According to GGA-PBEsol, a neutral C monovacancy (next to 3 Si and 1 Ta) in TaSiC2 (#156) (pure-element reservoirs, 36-atom supercell) has a formation energy of 1.7 eV.
At the GGA-PBE level, a neutral C monovacancy (next to 6 Hf) in Hf3ZrC3N (#47) (pure-element reservoirs, 32-atom supercell) shows a formation energy of 1.8 eV.
At the PET-OMat-S (machine-learned potential) level, a neutral Te-on-Se antisite (next to 3 Bi and 3 Sb) in a sheet of Bi2Sb2Se3Te3 (20-atom cell, from the pure elements) shows a formation energy of 0.3 eV.
At the PBE+D3(BJ) level, neutral antisite Ga on the In sublattice in InGa3Te2Se2 (#156) (pure-element reservoirs, 32-atom supercell) shows a formation energy of -0.3 eV.